Calculated properties

[HSE06 on r2SCAN geometries] a-InGaZnO4, Ga atom (bonded to 5 O at 1.84 to 2.15 Å), defect-free quenched configuration #7 (remark: such values missed their lab check; a learned potential made the glass): C_Q(⁷¹Ga) = 13.8 MHz